First-principles data

| formula | space group | case | method | remark | result |
|---|---|---|---|---|---|
| TaW | Cmmm | - | r2SCAN meta-GGA | - | volume 16.9 Å³/atom |
| AgIn₂N | No. 123 | - | DFT-LDA | doubtful: it includes the strain energy of another functional's geometry | energy of formation 0.69 eV/atom |
| NaSnIBr₂ | No. 123 | - | PET-MAD-S 1.6 (machine-learned potential) | without LO-TO splitting | top optical phonon 77 cm-1 |
| epsilon-FeSi | P213 | +1% biaxial strain in the (111) plane | r2SCAN+rVV10 | - | energy relative to the unstrained cell 3.472 meV/atom; mean in-plane stress, positive in tension 5.268 GPa |
| Sr4Cd4Pb3Te3 | Cm | -4.5% biaxial strain in the (001) plane | DFT (PBE) | - | density of states within about 0.4 eV of the Fermi level 0.323 states/eV per atom; energy relative to the unstrained cell 18.11 meV/atom; mean in-plane stress, positive in tension -1.914 GPa |
| ZrVTa₂Ti₂C₆ | No. 156 | ε_biax = -1% in the (0001) plane | DFT (PBE) | doubtful: it includes the strain energy of another functional's geometry | energy relative to the unstrained cell 11.08 meV/atom |
| CoAgCu2 | C2/m | - | EAM (force field) | - | lowest optical phonon at the zone centre (negative if imaginary) 86.52 cm⁻¹ |
| Hf2NbTiO8 | P-42m | -0.75% biaxial strain in the (001) plane | DFT (PBEsol) | doubtful: the cells may be in different spin or electronic states, so their differences needn't come from the stated change | volume 10.4 Å³/atom |